Simulation summary

Formula; Space group; Case; Functional; Remark; Result; expt.
ordered GaTe0.5Se0.5; -; sheet, -1% uniaxial strain in its plane, at right angles to a shortest lattice vector; r²SCAN; doubtful; ionisation energy 5.65 eV; -
KAlTe2; No. 140; +1% biaxial strain in the (001) plane; PBEsol; -; (001) out-of-plane strain -0.281 %; -
MgZn2O3; Cm; +1% biaxial strain in the (001) plane; PBE; -; "maximum distance from Mg to its first-shell neighbors 2.007 angstrom; (001) out-of-plane strain -0.990 %"; -
Re2Cr; No. 164; +1.2% biaxial strain in the (10-10) plane; LDA; -; average volume per atom 13.7 Å3/atom; -
AuInSn2; No. 187; -; WC; doubtful; density of states within about 0.2 eV of the Fermi energy 0.416 states/eV per atom; -
ordered NaTa0.5Nb0.5O3; No. 146; -; SevenNet-0 (machine-learned potential); -; average volume per atom 12.4 Å3/atom; -
rutile tin dioxide; -; +3% biaxial strain in the (001) plane, other dimensions held; PBEsol; -; softest optical mode frequency at q = 0 (negative if unstable) 134.0 1/cm; -
AlIn2Ga3N6; No. 8; +0.5% uniaxial strain along [100]; LDA; -; average volume per atom 12.3 Å3/atom; -
Ca2GeO4 (calcium orthogermanate); No. 164; -; PBEsol; -; relative total energy (P21/c phase taken as zero) 143.2 meV atom⁻¹; -
Mg3SeTe2; No. 119; -; MACE-MPA-0 (machine-learned potential); -; "G_Hill 13.93 GPa; Hill-averaged Young's modulus 37.46 GPa; stiffness matrix element C11 63.75 GPa; stiffness matrix element C12 22.44 GPa; stiffness matrix element C13 33.76 GPa; stiffness matrix element C33 52.99 GPa"; -
MgScInC; No. 187; -; r²SCAN; -; density of states within about 0.2 eV of the Fermi energy 0.499 states/eV per atom; -
ordered Hf0.4Zr0.2Ti0.4S2; -; sheet, +1% uniaxial strain in its plane, at right angles to a shortest lattice vector, other dimensions held; SevenNet-l3i5 (machine-learned potential); -; "strain energy per atom 0.788 meV atom⁻¹; uniaxial stress (tension positive) 0.679 N/m"; -
L12 Ag3In; -; -; WC; doubtful; density of states within about 0.2 eV of the Fermi energy 0.318 states/eV per atom; -
ordered Mg0.375Zn0.625O; No. 6; Pm order with 42% unlike pairs; BLYP; -; calculated bandgap energy 1.79 eV; -
Sn2CSiO8; No. 65; -; SevenNet-0 (machine-learned potential); -; bulk elastic modulus 90 GPa; -
1T-tantalum diselenide; No. 164; -2% biaxial strain in the (0001) plane; PBE+D3(BJ); -; calculated bandgap energy 0.00 eV; unstrained TaSe2 (2H, P63/mmc): band gap 0 eV (a metal, no gap)
cubic perovskite strontium titanate; -; -; PBEsol; -; relative total energy (P4/mbm phase taken as zero) -0.040 meV atom⁻¹; -
Na4SSe; P4/mmm; +1% biaxial strain in the (001) plane; r2SCAN+D3(BJ); -; "strain energy per atom 0.717 meV atom⁻¹; mean in-plane stress (negative in compression) 0.596 GPa"; -
anatase-type ZrO2; I41/amd; -; PBE; -; E − E_fluorite -63.03 meV atom⁻¹; -
TiO2 (titanium dioxide); No. 136; on the lattice of SnO2; GW (G₀W₀@PBE); -; calculated bandgap energy 2.56 eV; unstrained TiO2 (rutile, P42/mnm): band gap 3.0 eV (direct)
VMoS3Se; -; sheet, on the lattice of WMoS3Se; PBEsol; -; density of states within about 0.2 eV of the Fermi energy 0.596 states/eV per atom; -
SiWO5; No. 107; at 1.5 GPa; PBE; -; average volume per atom 14.9 Å3/atom; -
CoNiSi4; No. 123; -; LDA; -; density of states within about 0.2 eV of the Fermi energy 0.180 states/eV per atom; -
ordered PbTi0.5Zr0.5O3; No. 123; -; PBE; -; "D_calc 7.938 g/cm^3; average nearest-neighbor distance ⟨dNN⟩ 2.163 angstrom; a-axis lattice constant 4.094 angstrom; length of lattice vector c 8.107 angstrom; mean distance d_avg of the 6 nearest atoms from the Zr site 2.073 angstrom"; -